SrB$_2$S$_4$ (P2$_1$/c, No. 14) by r2SCAN meta-GGA -> self-trapped hole level depth 0.48 eV, energy gain upon hole self-trapping 0.11 eV
LiCs$_2$AsO$_4$ (Cmc2$_1$, No. 36) by r2SCAN meta-GGA -> self-trapped hole level depth 2.24 eV, energy gain upon hole self-trapping 0.82 eV
SmTlF$_4$ (Pnma, No. 62) by r2SCAN meta-GGA -> self-trapped hole level depth 2.97 eV, energy gain upon hole self-trapping 1.25 eV, energy barrier for small-polaron hopping of holes 0.35 eV
Lu$_2$O$_4$ (C2/m, No. 12) by r2SCAN meta-GGA -> self-trapped hole level depth 1.74 eV, energy gain upon hole self-trapping 0.62 eV
Hf$_3$Ba$_4$O$_{10}$ (I4/mmm, No. 139) by r2SCAN meta-GGA -> self-trapped hole level depth 1.45 eV, energy gain upon hole self-trapping 0.47 eV, O-site self-trapped hole (STH) level above the valence band edge 1.45 eV
Hg(C$_5$H$_3$N$_6$)$_2$·2H$_2$O (P2$_1$/c, No. 14) by r2SCAN+rVV10 -> self-trapped hole level depth 1.07 eV, energy gain upon hole self-trapping 0.388 eV
Mg2Zn3SeS4 (I-4m2) by r2SCAN+rVV10 -> self-trapped hole level depth 0.82 eV, energy gain upon hole self-trapping 0.05 eV
ZnBaO$_2$ (P3$_1$21, No. 152) by r2SCAN meta-GGA -> self-trapped hole level depth 0.78 eV, energy gain upon hole self-trapping 0.277 eV
La$_2$B$_4$O$_9$ (P$\bar{1}$, No. 2) by r2SCAN meta-GGA -> self-trapped hole level depth 2.19 eV, energy gain upon hole self-trapping 0.886 eV
perovskite LuGaO3 (Pnma) by r2SCAN meta-GGA -> self-trapped hole level depth 1.87 eV, energy gain upon hole self-trapping 0.649 eV
B$_2$O$_3$-I by r2SCAN meta-GGA -> self-trapped hole level depth 2.21 eV, energy gain upon hole self-trapping 0.83 eV
AgSO$_2$AsF$_6$ (P2$_1$/c, No. 14) by r2SCAN meta-GGA -> self-trapped hole level depth 1.94 eV, energy gain upon hole self-trapping 0.89 eV, energy barrier for small-polaron hopping of holes 0.30 eV